{"compound": "B substituting for Si at the Σ3 (111)[1-10] symmetric tilt boundary in fluorite NiSi2", "system": "one solute atom per 0.88 nm²", "method": "r2SCAN meta-GGA", "remark": "not checked against measurements", "E_seg,min (from a substitutional site in bulk NiSi2, negative if bound) [eV]": 0.04}